DFT results

According to r2SCAN meta-GGA, Cr1 Ga4 Ge1 (C2/m, monoclinic) has a maximum local magnetic moment of 1.92 μB and an energy advantage of parallel spin alignment over the best alternative arrangement of -12 meV per magnetic atom.
According to r2SCAN meta-GGA, C1 Mn2 Re2 (P-3m1, trigonal) has a maximum local magnetic moment of 2.42 μB, a magnetization of 0.00 T, an absolute value of the spin polarization at E<sub>F</sub> of 0.00 % and an energy advantage of parallel spin alignment over the best alternative arrangement of -13.3 meV per magnetic atom.
At the r2SCAN meta-GGA level, As1 K1 O5 Tc1 (Pna2<sub>1</sub>, orthorhombic) shows a maximum local magnetic moment of 1.50 μB, a magnetization of 0.00 T and an energy advantage of parallel spin alignment over the best alternative arrangement of -172 meV per magnetic atom.
At the r2SCAN+U level, Co2GeO5 (Pnnm) shows a maximum local magnetic moment of 1.75 μB, a magnetization of 0.25 T and an energy advantage of parallel spin alignment over the best alternative arrangement of 5 meV per magnetic atom.
According to r2SCAN+U, Fe3 K2 Na1 O6 (Cmc2<sub>1</sub>, orthorhombic) has a maximum local magnetic moment of 3.69 μB, a magnetization of 0.00 T and an energy advantage of parallel spin alignment over the best alternative arrangement of -256 meV per magnetic atom.
At the r2SCAN+rVV10 level, Mn3AlAs3 (C2221) shows a maximum local magnetic moment of 4.11 μB, a magnetization of 0.00 T and an energy advantage of parallel spin alignment over the best alternative arrangement of -369 meV per magnetic atom.
According to r2SCAN meta-GGA, O6 Pb2 Re1 Tc1 (Imma, orthorhombic) (remark: the magnetic order is undecided) has a maximum local magnetic moment of 1.53 μB, a magnetization of 0.00 T, an absolute value of the spin polarization at E<sub>F</sub> of 0.00 % and an energy advantage of parallel spin alignment over the best alternative arrangement of -46 meV per magnetic atom.
At the r2SCAN meta-GGA level, GdSc3O6 (Pcca) shows a maximum local magnetic moment of 6.83 μB, a magnetization of 0.00 T and an energy advantage of parallel spin alignment over the best alternative arrangement of -3 meV per magnetic atom.
According to r2SCAN meta-GGA, Mn1 Sc1 Ti2 (C2/m, monoclinic) has a maximum local magnetic moment of 3.02 μB, a magnetization of 0.00 T, an absolute value of the spin polarization at E<sub>F</sub> of 0.00 % and an energy advantage of parallel spin alignment over the best alternative arrangement of -5 meV per magnetic atom.
At the r2SCAN meta-GGA level, O1 Sr1 Ti1 (Pmma, orthorhombic) shows a maximum local magnetic moment of 0.73 μB, a magnetization of 0.02 T and an absolute value of the spin polarization at E<sub>F</sub> of 12 %.
At the r2SCAN meta-GGA level, Nb3MnC (P4/nmm) shows a maximum local magnetic moment of 2.81 μB, a magnetization of 0.00 T, an absolute value of the spin polarization at E<sub>F</sub> of 0.00 % and an energy advantage of parallel spin alignment over the best alternative arrangement of -349 meV per magnetic atom.
According to r2SCAN+U, Co2 Hf1 O6 Zn1 (P2<sub>1</sub>, monoclinic) has a maximum local magnetic moment of 1.83 μB and a magnetization of 0.00 T.
At the r2SCAN meta-GGA level, Mn2CoSi3 (P3) (remark: the magnetic order is undecided) shows a maximum local magnetic moment of 2.33 μB.
At the r2SCAN+rVV10 level, C1 P2 Sr2 Y2 (P4/nmm, tetragonal) (remark: the magnetic order is undecided) shows a maximum local magnetic moment of 0.04 μB, a magnetization of 0.02 T and an absolute value of the spin polarization at E<sub>F</sub> of 29 %.
At the r2SCAN meta-GGA level, GdHf4Fe5 (P4/mmm) (remark: the magnetic order is undecided) shows a maximum local magnetic moment of 7.39 μB, a magnetization of 0.28 T and an absolute value of the spin polarization at E<sub>F</sub> of 40 %.
At the r2SCAN meta-GGA level, Mn1 Ru2 Se5 (P2<sub>1</sub>, monoclinic) shows a maximum local magnetic moment of 4.29 μB, a magnetization of 0.00 T and an energy advantage of parallel spin alignment over the best alternative arrangement of -183 meV per magnetic atom.